First-principles data

At the DFT (r2SCAN) level, the (10-1) surface plane of Ba2GeTe4 (space group P2_1/m, monoclinic) shows a γ_surf of 0.20 J/m².